Simulation summary

BaSrNb$_2$O$_6$ in P4/mmm by MACE-MPA-0 (machine-learned potential) → elastic constant C44 54.15 GPa, Poisson's ratio (Hill average) 0.306, longitudinal speed of sound in a polycrystal 6.553 km/s, transverse speed of sound in a polycrystal 3.464 km/s, elastic Debye temperature 479.2 K
Ti2MoPt in Fm-3m by rev-vdW-DF2 → lowest optical phonon at the zone centre (negative if imaginary) 182.3 cm⁻¹
Zr$_2$GeSiO$_8$ in I$\bar{4}$, -1.5% biaxial strain in the (110) plane by PBEsol → volume 10 Å³/atom
WMoRuO$_9$ in P4mm, +2% biaxial strain in the (110) plane by PBE (remark: doubtful) → density of states within about 0.4 eV of the Fermi level 0.312 states/eV per atom
stishovite (SiO2) in P42/mnm by r2SCAN (remark: doubtful: it includes the strain energy of another functional's geometry) → energy relative to the P41212 structure 126.2 meV/atom
ordered W$_{0.25}$Mo$_{0.75}$S$_2$ in P$\bar{6}$m2, -2.4% biaxial strain in the (0001) plane by HSE06@PBE → computed band gap 1.5 eV
In$_2$GaSb$_3$ in Imm2, on the lattice of In2AlSb3 by PBEsol → shear modulus (Hill average) 23.36 GPa, Young's modulus (Hill average) 59.60 GPa, Poisson's ratio (Hill average) 0.276, longitudinal speed of sound in a polycrystal 3.658 km/s, transverse speed of sound in a polycrystal 2.036 km/s, elastic Debye temperature 211.2 K
Co$_5$Pd in Cm, no spin by PBEsol → computed band gap 0.0 eV
Sb2SeTe2, sheet by PBEsol → ionization energy 4.9 eV
Ca2Al3As3 in P4mm by SevenNet-0 (machine-learned potential) (remark: without LO-TO splitting) → highest zone-center phonon frequency 265 cm-1
delafossite PdCoO$_2$ by PBE → density of states within about 0.2 eV of the Fermi level 0.203 states/eV per atom, mean Fermi velocity 4.264 10⁵ m/s
ordered Si$_{0.5}$Ge$_{0.5}$ in P3m1 by rSCAN (remark: doubtful: the k-points may have missed a band edge, or a crossing of bands) → mean electron effective mass 0.25 m_e